When HfTaSi [Ima2] is calculated with r2SCAN, the a is 5.128 angstrom, the unit-cell edge length b is 6.336 angstrom, the c is 6.325 angstrom, the ρ_calc is 12.52 g/cc, the mean NN distance is 2.651 angstrom and the mean nearest-neighbour (NN) distance of tantalum for a coordination number of 15 is 3.083 angstrom.